* CHCC* on Ni(111): r2SCAN+rVV10//rev-vdW-DF2 (remark: the same calculation in rev-vdW-DF2 missed its lab check) ΔE_form (ref. CH4(g) and H2(g)) 4.86 eV